Formula; System; Method; C–O distance in the transition state, breaking bond [Å]; TS imaginary mode frequency with a frozen slab (absolute value) [1/cm]; q_ads(TS), net Bader charge [e]; Zero-point energy contribution to the forward activation barrier [eV]
decomposition of surface-bound CH2CHCH(CH2)O to surface-bound CH2CHCHCH2 and oxygen adatom on Ir(100); -; rev-vdW-DF2; 2.11; 311; -0.71; -0.09
the reaction HCHO* → CH2* + O* on Mo(110) precovered with 1.1 PhMe per nm²; 1.75 nm² cell; rev-vdW-DF2; 1.90; 487; -1.30; -0.06